Within GGA-PBEsol, monoclinic HgLi2SSe3Si (space group Cm) (Cm order with 50% unlike pairs) is found to have an energy relative to the Cm order with 67% unlike pairs of 2.859 meV/atom.

Within vdW-DF2, monoclinic PbSeSnTe (space group P2/m) is found to have a formation energy of -0.49 eV per atom.

trigonal CrI6Na3 (space group P-31c) was studied in r²SCAN, where its electron effective mass equals 6.17 electron masses.

trirutile Cr2O6Te (no spin) was studied in r²SCAN, where its energy relative to the ferromagnetic start equals 2001 meV per Cr atom.

Within PET-OMat-S (machine-learned potential), cubic Co5Ti (space group F-43m) (on the lattice of HfCo5) is found to have a bulk modulus of 137 GPa.

tetragonal Cu3Mg4Ru (space group P4/mmm) (on the lattice of Mg4RuAg3) was studied in LDA, where its density of states within about 0.2 eV of the Fermi level equals 0.625 states/eV per atom.

trigonal CGe3Si2 (space group P3m1) was studied in PET-OMAD-S (machine-learned potential), where its elastic constant C44 equals 45.64 GPa, its Poisson's ratio (Hill average) equals 0.259, its Vickers hardness (empirical estimate) equals 7.863 GPa, its longitudinal speed of sound in a polycrystal equals 6.033 km/s, its transverse speed of sound in a polycrystal equals 3.440 km/s and its elastic Debye temperature equals 434.4 K.

monoclinic C6H6INO (space group P2_1) was studied in HSE06+D3, where its shortest distance from C to its first shell of neighbours equals 1.081 Å and its longest distance from C to its first shell of neighbours equals 1.503 Å.